DFT-PBE predicts that nickeline (NiAs) (P63/mmc, hexagonal) (remark: without LO-TO splitting) has a highest Γ-point phonon frequency of 275 cm-1.
SevenNet-0 (machine-learned potential) predicts that Co2PdPtCu4 (P4mm, tetragonal) (remark: without LO-TO splitting) has a highest Γ-point phonon frequency of 236 cm-1.
MACE-MPA-0 (machine-learned potential) predicts that Fe6CoNi (P4/mmm, tetragonal) (remark: without LO-TO splitting) has a highest Γ-point phonon frequency of 267 cm-1.
DFT-PBE predicts that HfTaC2 (P4/mmm, tetragonal) (remark: without LO-TO splitting) has a highest Γ-point phonon frequency of 628 cm-1.
DFT-r2SCAN predicts that a nanosheet of NiPS3 (+4.5% in-plane biaxial strain) (remark: doubtful; without LO-TO splitting) has a highest Γ-point phonon frequency of 540 cm-1.
DFT-PBEsol predicts that RhCd2 (P4/mmm, tetragonal) (+0.8% (001) biaxial strain) (remark: without LO-TO splitting) has a highest Γ-point phonon frequency of 224 cm-1.
SevenNet-l3i5 (machine-learned potential) gives TiAg (P4/nmm, tetragonal) (lattice fixed to that of TiCu) (remark: without LO-TO splitting) a highest Γ-point phonon frequency of 300 cm-1.
DFT-PBEsol gives θ-CuGa2 (-1.5% (001) biaxial strain) (remark: without LO-TO splitting) a highest Γ-point phonon frequency of 244 cm-1.
AM05 gives NaAgSc2Te4 (P4/mmm) (remark: without LO-TO splitting) a highest Γ-point phonon frequency of 245 cm-1.
DFT-PBEsol gives ordered Sn0.5Ge0.5O2 (P21/c, monoclinic) (-0.8% (001) biaxial strain) (remark: without LO-TO splitting) a highest Γ-point phonon frequency of 718 cm-1.
PET-OMAD-S (machine-learned potential) gives Ge3S2Se (P-3m1, trigonal) (remark: without LO-TO splitting) a highest Γ-point phonon frequency of 239 cm-1.
PET-OMAD-S (machine-learned potential) predicts that ordered MgS0.8Se0.2 (R3m, rhombohedral) (remark: without LO-TO splitting) has a highest Γ-point phonon frequency of 394 cm-1.